First-principles data

Formula & Space group & System & Method & Result \\
\hline
K$_6$Li$_5$TlBa$_5$Zn$_6$GeF$_{36}$ & Cm & - & r2SCAN & formation energy -3.16 eV per atom \\
Sc4Mg2HfTaAs8 & Cmmm & - & r2SCAN & G 60 GPa; Young's modulus of elasticity 149 GPa \\
Na$_3$Cu(NO$_3$)$_4$ & R$\bar{3}$ & - & r2SCAN+U+rVV10 & density ρ 2.79 g cm⁻³; E$_{compound}$ − E$_{competing}$ phases 35 meV/atom \\
V$_9$N$_4$ & R$\bar{3}$m & (10$\bar{1}$2) face & r2SCAN & electron work function 3.81 eV \\